First-principles data

- a single Zr adatom on monolayer MoTe2: transition-state theory on PBEsol with r2SCAN+rVV10's prefactor (remark: the same calculation in r2SCAN+rVV10 missed its lab check on barriers; a closer site of lower spin may have been missed) hop frequency per pathway in the easiest direction at 25 °C 6200 s⁻¹, hop frequency per pathway in the easiest direction at 100 °C 390000 s⁻¹, hop frequency per pathway in the easiest direction at 250 °C 4.5e+07 s⁻¹, hop frequency per pathway in the easiest direction at 400 °C 6.3e+08 s⁻¹
- isolated Ru adatom on Au(111) under 1.5% biaxial tensile strain: transition-state theory on PBEsol with r2SCAN+rVV10's prefactor (remark: not checked against measurements; only a scale, as the barrier is under 3 kT) hop frequency per pathway in the easiest direction at 250 °C 2.3e+11 s⁻¹, hop frequency per pathway in the easiest direction at 400 °C 3.9e+11 s⁻¹
- isolated Ga adatom on the clean, Ti-terminated TiN(111) surface: transition-state theory on RPBE with rev-vdW-DF2's prefactor (remark: the same calculation in r2SCAN+rVV10 missed its lab check on barriers; the program warned about an electronic state; the slab's magnetism may be an artefact) hop frequency per pathway in the easiest direction at 25 °C 2.7e+09 s⁻¹, hop frequency per pathway in the easiest direction at 100 °C 1.1e+10 s⁻¹, hop frequency per pathway in the easiest direction at 250 °C 5.6e+10 s⁻¹, hop frequency per pathway in the easiest direction at 400 °C 1.4e+11 s⁻¹
- single W atom adsorbed on Cu(110) at a biaxial strain of −3%: transition-state theory on PBEsol with r2SCAN+rVV10's prefactor (remark: not checked against measurements; the adatom is metastable, as it's lower once it enters or rearranges the surface; the adatom is partly embedded, or the surface buckles under it; the prefactor is assumed, and may be tenfold off) hop frequency per pathway in the easiest direction at 25 °C 560000 s⁻¹, hop frequency per pathway in the easiest direction at 100 °C 1.5e+07 s⁻¹, hop frequency per pathway in the easiest direction at 250 °C 6.1e+08 s⁻¹, hop frequency per pathway in the easiest direction at 400 °C 4.8e+09 s⁻¹
- single adsorbed Hf atom on θ-TaN(0001) bearing a full NH layer at the next N positions: transition-state theory on r2SCAN+rVV10 (remark: this method missed its lab check on barriers; it has partly or wholly broken a bond of the surface; the program warned about an electronic state; the slab's magnetism may be an artefact; an idealized termination; the prefactor is assumed, and may be tenfold off) hop frequency per pathway in the easiest direction at 25 °C 4.5e-18 s⁻¹, hop frequency per pathway in the easiest direction at 100 °C 6.4e-12 s⁻¹, hop frequency per pathway in the easiest direction at 250 °C 7.3e-05 s⁻¹, hop frequency per pathway in the easiest direction at 400 °C 0.63 s⁻¹
- individual Sb atom on the (0001) surface of Zn: transition-state theory on RPBE with r2SCAN+rVV10's prefactor (remark: the same calculation in r2SCAN+rVV10 missed its lab check on barriers) hop frequency per pathway in the easiest direction at 25 °C 3.3e+09 s⁻¹, hop frequency per pathway in the easiest direction at 100 °C 1.2e+10 s⁻¹, hop frequency per pathway in the easiest direction at 250 °C 5.3e+10 s⁻¹
- individual Bi atom on the (0001) surface of Ru: transition-state theory on r2SCAN+rVV10 (remark: this method missed its lab check on barriers; only a scale, as the barrier is under 3 kT) hop frequency per pathway in the easiest direction at 250 °C 7.5e+10 s⁻¹, hop frequency per pathway in the easiest direction at 400 °C 1.4e+11 s⁻¹
- a single Zr adatom on Ta(100): transition-state theory on r2SCAN+rVV10 (remark: this method missed its lab check on barriers; functionals disagree on its spin) hop frequency per pathway in the easiest direction at 25 °C 2600 s⁻¹, hop frequency per pathway in the easiest direction at 100 °C 170000 s⁻¹, hop frequency per pathway in the easiest direction at 250 °C 1.9e+07 s⁻¹, hop frequency per pathway in the easiest direction at 400 °C 2.7e+08 s⁻¹